Calculated properties

formula  space group  system  method  remark  energy of formation [eV/atom]
Rh<sub>8</sub>Sn  I4/mmm, #139  -  optPBE-vdW  doubtful: it includes the strain energy of another functional's geometry  -0.04
H<sub>3</sub>GaNF<sub>3</sub>  Aem2, #39  -  PBEsol+D3(BJ)  -  -1.74
CuBiSeTe  R-3m  sheet, 1 layer  DFT (LDA)  doubtful: it includes the strain energy of another functional's geometry  -0.05
BeCdSe<sub>2</sub>  Pmn2<sub>1</sub>, #31  -  DFT (LDA)  doubtful: it includes the strain energy of another functional's geometry  -0.62
TiIrO<sub>4</sub>  I4<sub>1</sub>md, #109  -  MACE-MPA-0 (machine-learned potential)  -  -1.99
ZrTeSe<sub>4</sub>  P2/m, #10  -  r2SCAN+D3(BJ)  -  -0.77
MgSbSe<sub>3</sub>  R-3, #148  -  rev-vdW-DF2  -  -0.48
Nb<sub>2</sub>AsP  Imm2, #44  -  PET-OMat-S (machine-learned potential)  -  -0.81
NbV<sub>3</sub>Mo<sub>2</sub>Si<sub>4</sub>  Amm2, #38  -  DFT (r2SCAN)  -  -0.47
Sr<sub>2</sub>ScTiO<sub>6</sub>  Fm-3m, #225  -  MACE-MPA-0 (machine-learned potential)  -  -3.13
Sc<sub>8</sub>AlInBi<sub>2</sub>N<sub>4</sub>  Imm2, #44  -  BEEF-vdW  doubtful: it includes the strain energy of another functional's geometry  -1.10
Mg<sub>3</sub>Hf<sub>2</sub>TiPd<sub>6</sub>  Cmmm, #65  -  optB86b-vdW  doubtful: it includes the strain energy of another functional's geometry  -0.67